{"formula": "3C-SiC", "case": "Si-site Li, 1 × 10^20 defects per cm^3, each with charge -1 and 2 unpaired electrons, no phonon scattering by free carriers", "xc": "PBEsol (partly with r²SCAN force constants) + T-matrix and Boltzmann transport", "remark": "the same calculation in r2SCAN missed its lab check on dopants that give free carriers; the defect's scattering is probably a little low; leaves out scattering by the defect's spin or reorientation; may not be converged in the phonon mesh; rough, as its electronic state depends on the k-points; sensitive to a small gap between the defect's levels", "drop in κ_lat at T = 300 K [%]": 55, "thermal resistivity increment ΔW (300 K) [m K/kW]": 2.5}